Ta<sub>2</sub>O<sub>5</sub> in the amorphous state, reaction Ta-O + NH3 → Ta-NH2 + H-O of one molecule with one Ta-O bond, at one 2.07 Å bond picked as typical, with the attacked Ta bonded to 6 O, and the leaving O to 3 Ta at angles of 106° and 106° to the bond, at the transition state
functional: r2SCAN+rVV10
remark: a learned potential made the glass; other bonds change too; the attacked bond doesn't fully break; a higher saddle may lie on the way
leaving-group distance d(Ta–O_lg) at the attacked Ta: 2.20 Å
distance between the attacked Ta and the N of the molecule: 2.35 Å
N–H distance (N from the molecule, H the transferred atom): 1.50 Å
separation between the departing oxygen and the hydrogen being transferred: 1.06 Å